Computed values

cubic lanthana (space group Ia-3, cubic), La-site Al, Wyckoff 24d, CN = 6 (O), d_avg = 2.45 Å by r²SCAN → d_min(Al–O), q = -2 1.84 Å, Al off-site displacement, q = -2 1.33 Å